Simulation summary

Formula	Space group	Case	Theory	Remark	Result
AlZr3	Pm-3m	C–vacancy defect pair (C_i–Vac_Al)	RPBE	not checked against measurements; probably only metastable against splitting into two defects	formation energy relative to that of C's most stable site (extreme Zr-rich limit, where a native defect costs no energy) 2.23 eV; formation energy relative to that of C's most stable site (extreme Al-rich limit, where a native defect costs no energy) 3.41 eV; formation energy relative to that of C's most stable site (chemical potentials midway between their two extremes) 2.82 eV
Rh2Si	Pnma	C–vacancy defect pair (C_i–Vac_Rh), vacancy at the Rh 4c site, NN shell Si at 2.39 Å	RPBE	not checked against measurements	formation energy relative to that of C's most stable site (extreme Rh-rich limit, where a native defect costs no energy) 2.99 eV; formation energy relative to that of C's most stable site (extreme Si-rich limit, where a native defect costs no energy) 0.28 eV; formation energy relative to that of C's most stable site (chemical potentials midway between their two extremes) 1.04 eV
lutetium monosilicide (LuSi)	Cmcm	C–vacancy defect pair (C_i–Vac_Lu), in a hole beside the vacant site	RPBE	not checked against measurements; probably only metastable against splitting into two defects	formation energy relative to that of C's most stable site (extreme Lu-rich limit, where a native defect costs no energy) 4.89 eV; formation energy relative to that of C's most stable site (extreme Si-rich limit, where a native defect costs no energy) 1.03 eV; formation energy relative to that of C's most stable site (chemical potentials midway between their two extremes) 2.57 eV
Rh	Fm-3m	interstitial C next to a vacancy of Rh	RPBE	not checked against measurements	formation energy relative to that of C's most stable site 1.28 eV
calcium monosilicide (CaSi)	Cmcm	C–vacancy defect pair (C_i–Vac_Ca)	r2SCAN	not checked against measurements; only metastable, as the same atoms are lower as a pair	formation energy relative to that of C's most stable site (extreme Ca-rich limit, where a native defect costs no energy) 4.17 eV; formation energy relative to that of C's most stable site (extreme Si-rich limit, where a native defect costs no energy) 0.73 eV; formation energy relative to that of C's most stable site (chemical potentials midway between their two extremes) 2.02 eV
Al3Cu2	P-3m1	off-center C on the Cu site	RPBE	not checked against measurements; a lower pair with a displaced host atom isn't counted; may depend on the cell's size	formation energy relative to that of C's most stable site (extreme Cu-rich limit, where a native defect costs no energy) 0.03 eV